Calculated properties

| Crystal | Space group | System | Theory | Remark | Result |
|---|---|---|---|---|---|
| SiO2(101) (α-cristobalite, single SiOH: 4.9 nm⁻²) | - | C atom (in C7H11HfO2; bonded to H, 2 C and Hf; one of 4 alike) of the adsorbed product of the step O-Hf(MeCp)2(OMe)* + H2O → O-Hf(MeCp)(OH)(OMe)* + MeCpH (earlier: Hf(MeCp)2Me(OMe) binds at O-H and loses Me as CH4), adsorbed at a surface density of 0.61 × 10¹⁴ per cm² | r2SCAN on r2SCAN+rVV10 geometries | the product may have lower forms | initial-state Bader charge of C (no core hole) -0.12 e; Bader charge on core-ionised C, counting the hole's positive charge -1.29 e; gain in QTAIM electron population of the adsorbate due to the core hole (exaggerates the charge transfer) 0.09; range (max − min) of C 1s shifts over like atoms in the initial-state approximation 0.16 eV |
| CH3-terminated Si(111) (one CH3 per surface Si atom) | - | surface C atom (bonded to 3 H and Si; level with the surface's top heavy atom; one of 9 alike) | r2SCAN on r2SCAN+rVV10 geometries | - | initial-state Bader charge of C (no core hole) -0.75 e; Bader charge on core-ionised C, counting the hole's positive charge -1.38 e |
| Ru(0001) (clean surface) | - | C atom (in C6H18N3Si; bonded to 3 H and N; C-N 1.45 Å) of reacted SiH(NMe2)3 (split into C6H18N3Si (on Ru) and H (on Ru)), adsorbed at a surface density of 0.99 × 10¹⁴ per cm² | r2SCAN on r2SCAN+rVV10 geometries | other products may be lower; the hole is probably overscreened in this small cell | Bader charge on core-ionised C, counting the hole's positive charge -0.74 e; gain in QTAIM electron population of the adsorbate due to the core hole (exaggerates the charge transfer) 0.54 |
| 4H-SiC | P63mc | S on Si's site, 4H polytype, charge 0, on the Si site with 4 C at 1.88 to 1.89 Å, atom: C with 1 S at 1.80 Å and 3 Si at 1.87 to 1.95 Å, 1.8 Å from the defect | r2SCAN | - | ground-state partial charge on carbon from Bader analysis -1.95 e; C Bader charge variation ΔQ with respect to the perfect lattice 0.78 e |
| hydroxylated α-Al2O3(0001), with 15.3 bridging OH per nm² | - | C atom (in C4H12NSi; bonded to 3 H and C; one of 2 alike) of the adsorbed product of the step O-H* + SiH2(NEt2)2 → O-SiH2(NEt2)* + HNEt2, coverage 0.73 per nm² | r2SCAN on r2SCAN+rVV10 geometries | the product may have lower forms | initial-state Bader charge of C (no core hole) 0.01 e; Bader charge on core-ionised C, counting the hole's positive charge -1.10 e; gain in QTAIM electron population of the adsorbate due to the core hole (exaggerates the charge transfer) 0.08; range (max − min) of C 1s shifts over like atoms in the initial-state approximation 0.06 eV |
| bare Mo(110) | - | C atom (in C2H6In; bonded to 3 H and In) of the adsorbed product of the step InMe3 → InMe2* + Me*, coverage 0.89 per nm² | r2SCAN on r2SCAN+rVV10 geometries | the product may have lower forms; a charge-transfer final state, so the main line may lie higher | Bader charge on core-ionised C, counting the hole's positive charge -1.18 e; gain in QTAIM electron population of the adsorbate due to the core hole (exaggerates the charge transfer) 0.79 |
| clean TiN(100) | - | C atom (bonded to 3 H and Si; one of 3 alike) of intact adsorbed trimethyl(pyrrolidino)silane, adsorbed at a surface density of 0.86 × 10¹⁴ per cm² | r2SCAN on r2SCAN+rVV10 geometries | the hole is probably overscreened in this small cell | Bader charge on core-ionised C, counting the hole's positive charge -1.48 e; gain in QTAIM electron population of the adsorbate due to the core hole (exaggerates the charge transfer) 0.55 |
| bare (-111) surface of monoclinic HfO2 | - | C atom (in C3H9Si; bonded to 3 H and Si; one of 3 alike) of reacted SiMe3(NHSiMe3) (split into C3H9Si (on O) and C3H10NSi (on Hf)), adsorbed at a surface density of 0.76 × 10¹⁴ per cm² | r2SCAN on r2SCAN+rVV10 geometries | other products may be lower | initial-state Bader charge of C (no core hole) -0.79 e; Bader charge on core-ionised C, counting the hole's positive charge -1.42 e; gain in QTAIM electron population of the adsorbate due to the core hole (exaggerates the charge transfer) 0.13; range (max − min) of C 1s shifts over like atoms in the initial-state approximation 0.22 eV |